According to PBEsol0, the In₂SbAs (100) surface [P4̄m2] (thickness t = 20.4 Å) has an ionization energy of 5.26 eV.

According to PBE, ZrTiSi₂O₈ [P1] has a formation energy from the elements of -2.91 eV atom⁻¹.

At the LDA level, Sn-site In in SnGe₅ [P3m1] (sublattice concentration 1/4) shows a substitution energy of 0.22 eV.

At the PBEsol level, F substituting for O (next to 1 Hf and 2 W) in HfW2TiO8 [Cmmm] (1 in 16) shows a density of states N(E) averaged over approximately EF ± 0.4 eV of 0.379 states/eV per atom.

At the LDA level, N-site P in NbW₂C₂N [P3m1] (sublattice concentration 1/4) shows a substitution energy of 3.02 eV.

At the MACE-MPA-0 (machine-learned potential) level, the W₃Mo (0001) surface [R3̄m] (thickness t = 5.5 Å) shows a surface energy per unit area of 3.69 J m-2.

According to PBEsol, a neutral Ta vacancy (site 1 of 2) in LuScTa2O8 [P2] (24-atom cell) (remark: doubtful) has a total magnetization of the cell of 2.405 Bohr magnetons and a highest spin magnetic moment among all atomic sites of 0.557 Bohr magnetons.

Experiment gives TiSi2 (Fddd) a work function of 3.95 eV. At the r2SCAN level, the C54-titanium disilicide (001) surface (thickness t = 17.0 Å) shows a work function φ of 3.59 eV.

According to PBE, IrCo [R3̄m] (remark: not the ground state) has a net magnetization of 0.83 μB per atom.

According to EAM (force field), the L11 NiCu (101̄0) surface (thickness t = 3.5 Å) has a surface energy per unit area of 1.87 J m-2.

At the optB86b-vdW level, Ti₂PtPdSi₂ [Pmn2₁] (remark: doubtful: it includes the strain energy of another functional's geometry) shows a formation energy from the elements of -0.93 eV atom⁻¹.

At the r2SCAN level, neutral Si on the C site in CSi₅ [P6̄m2] (36 atoms per supercell) shows an average outward movement of the atoms coordinating the defect site of 0.301 Å and a largest displacement magnitude among host-lattice atoms of 0.318 Å.

According to HSE06@PBE, the (110) surface of half-Heusler NbRuSb [F-43m] (8.7 Å film) has an EA of 3.92 eV.

According to PET-OMat-S (machine-learned potential), the Zn₄S₃Se (112̄0) surface [P3m1] (thickness t = 9.6 Å) has a surface energy per unit area of 0.34 J m-2.

In experiments on SnO2 (P42/mnm), the ionisation energy is 7.9 eV. At the HSE06@PBE level, the rutile tin dioxide (100) surface (thickness t = 7.2 Å) shows an ionization energy of 9.19 eV.

According to PBE+D3(BJ), the Cd₂ZnSe₃ (100) surface [I4̄m2] (thickness t = 4.3 Å) (remark: doubtful: it includes the strain energy of another functional's geometry) has a surface energy per unit area of 0.45 J m-2.